Calculated properties

With r2SCAN, we obtain for Au$_{19}$Cu$_{14}$Pt$_2$ in R$\bar{3}$, #148 (distant pair) a shortest Pt···Pt pair distance d$_{min}$ of 4.997 angstrom.